r2SCAN ΔSCF on r2SCAN+rVV10 geometries gives a surface In atom (bonded to 4 O, and to F of the adsorbate; 1.0 Å below the adsorbate-free surface's top heavy atom) beside reacted F2 (split into 2 × F (on In)) on pristine bixbyite-type In2O3(111) (areal coverage of 0.56 per square nanometer) (remark: its lab check passed, but had no case like this; other products may be lower) an In 3d5/2 chemical shift referenced to the substrate's own In 3d5/2 line of 0.86 eV, an initial-state term of ΔEB(In 3d5/2) relative to the substrate line of 0.70 eV and a relaxation contribution to the In 3d5/2 chemical shift with respect to the substrate peak of 0.16 eV.